Simulation summary

At the transition-state theory on r²SCAN+rVV10 (no better than guessing on published processes) level, the initial uptake of tricarbonyl(trimethylenemethane)ruthenium with no inhibitor on bare Ru(0001) versus β-Si3N4(0001) with 6.0 Cl and 6.0 NH per nm² (P_prec = 10 Pa) (remark: this method missed its lab check on sticking probabilities; first steps on ideal surfaces, not a film's selectivity; this approach missed its lab check on selectivity; uptake on Ru(0001) may be too high) shows a base-10 logarithm of the ratio of the uptake rate on Ru(0001) to that on chlorinated Si₃N₄ at 150 °C of 21.9, a base-10 logarithm of the ratio of the uptake rate on Ru(0001) to that on chlorinated Si₃N₄ at 250 °C of 18.3 and a base-10 logarithm of the ratio of the uptake rate on Ru(0001) to that on chlorinated Si₃N₄ at 350 °C of 15.9.